Simulation summary

DFT (r2SCAN) predicts that W2B7 in P-3m1 has a TDDFT reflectance at 58.4 nm of 48.0 %, a TDDFT reflectance at 30.4 nm of 0.63 %, a TD-DFT optical penetration depth δ_p at λ = 58.4 nm of 6.4 nm and a TD-DFT optical penetration depth δ_p at λ = 30.4 nm of 26.7 nm. DFT-LDA gives Al2Re3MoB4 in Amm2 a TDDFT reflectance at 58.4 nm of 40.6 %, a TDDFT reflectance at 30.4 nm of 0.63 %, a TD-DFT optical penetration depth δ_p at λ = 58.4 nm of 6.3 nm and a TD-DFT optical penetration depth δ_p at λ = 30.4 nm of 27.8 nm. DFT (r2SCAN) predicts that CsI3 in Pnma has a TDDFT reflectance at 58.4 nm of 4.3 %, a TDDFT reflectance at 30.4 nm of 0.08 %, a TD-DFT optical penetration depth δ_p at λ = 58.4 nm of 19.9 nm, a TD-DFT optical penetration depth δ_p at λ = 30.4 nm of 214.0 nm and an optical penetration depth at 30.4 nm divided by that at 58.4 nm of 10.8. DFT (r2SCAN) gives PtRe2 in Cmcm a TDDFT reflectance at 58.4 nm of 37.2 %, a TDDFT reflectance at 30.4 nm of 0.81 %, a TD-DFT optical penetration depth δ_p at λ = 58.4 nm of 4.0 nm and a TD-DFT optical penetration depth δ_p at λ = 30.4 nm of 20.7 nm. DFT-LDA predicts that OsMoB2C in P63mc has a TDDFT reflectance at 58.4 nm of 39.6 %, a TDDFT reflectance at 30.4 nm of 1.7 %, a TD-DFT optical penetration depth δ_p at λ = 58.4 nm of 5.5 nm and a TD-DFT optical penetration depth δ_p at λ = 30.4 nm of 12.9 nm. DFT (r2SCAN) predicts that HCl in Cmc21 has a TDDFT reflectance at 58.4 nm of 6.9 %, a TDDFT reflectance at 30.4 nm of 0.23 %, a TD-DFT optical penetration depth δ_p at λ = 58.4 nm of 12.9 nm, a TD-DFT optical penetration depth δ_p at λ = 30.4 nm of 332.1 nm and an optical penetration depth at 30.4 nm divided by that at 58.4 nm of 25.8. DFT-LDA gives AlMgAc3S7 in P63 a TDDFT reflectance at 58.4 nm of 8.2 %, a TDDFT reflectance at 30.4 nm of 0.35 %, a TD-DFT optical penetration depth δ_p at λ = 58.4 nm of 10.2 nm and a TD-DFT optical penetration depth δ_p at λ = 30.4 nm of 130.8 nm. DFT-LDA gives HfCrB4 in Cmmm a TDDFT reflectance at 58.4 nm of 33.6 %, a TDDFT reflectance at 30.4 nm of 1.32 %, a TD-DFT optical penetration depth δ_p at λ = 58.4 nm of 7.4 nm and a TD-DFT optical penetration depth δ_p at λ = 30.4 nm of 13.4 nm. DFT-LDA predicts that LiAlCl4 in I-4 has a TDDFT reflectance at 58.4 nm of 5.6 %, a TDDFT reflectance at 30.4 nm of 0.20 %, a TD-DFT optical penetration depth δ_p at λ = 58.4 nm of 14.6 nm, a TD-DFT optical penetration depth δ_p at λ = 30.4 nm of 497.6 nm and an optical penetration depth at 30.4 nm divided by that at 58.4 nm of 34.1.